| Formula | Case | Method | Remark | Residual outward E_trans of escaped GeH2 (est., E_recoil = 5.417 eV) [eV] | Residual outward E_trans of escaped GeH2 (est., E_recoil = 5.715 eV) [eV] | Residual outward E_trans of escaped GeH2 (est., E_recoil = 6.391 eV) [eV] |
|---|---|---|---|---|---|---|
| (2×1)-reconstructed Si0.5Ge0.5(100) surface with one H bonded to each dimer atom and 0.8 HCl per nm² added afterward | recoil ejection of GeH2 from the surface, kick along the outward normal to the group GeH2 as a whole, which has 1 Ge-Si and 1 Ge-Ge bonds to the surface and whose Ge lies 1.76 Å below the highest atom, 1.22 nm² cell at 0 K | r²SCAN molecular dynamics | not checked against measurements | 0.03 | 0.31 | 1.07 |